Computed values

According to harmonic transition-state theory on RPBE//rev-vdW-DF2, the surface reaction MoO₂Cl₂(ads) + Si(ads) → MoO₂Cl(ads) + SiCl(ads) on Mo(110) bearing 16.9 preadsorbed Si per nm² (1.12 nm² cell) (remark: the surface itself rearranges; the layer rearranges into a higher form than its reference, and a lower one may exist; a ligand has nearly left the adsorbed molecule) has a log10 of the forward rate constant in s⁻¹ (200 °C, per site at unit coverages) of 5.1, a log10 of the forward rate constant in s⁻¹ (300 °C, per site at unit coverages) of 6.4 and a log10 of the forward rate constant in s⁻¹ (400 °C, per site at unit coverages) of 7.3. At the r2SCAN+rVV10 level, the 180° ferroelectric domain wall parallel to (010) in the polar orthorhombic (Pca2_1) phase of HfO₂ (with the tetragonal pattern reversed and the polar layers in register, which is locally Pbca, at +2% biaxial strain across the polar axis) (remark: not checked against measurements) shows a calculated band gap (of a single domain, on the supercell's k-mesh) of 4.98 eV, a calculated band gap (with the walls, on the supercell's k-mesh) of 4.83 eV, a valence band edge relative to a single domain's of 0.00 eV and a conduction band edge relative to a single domain's of -0.15 eV.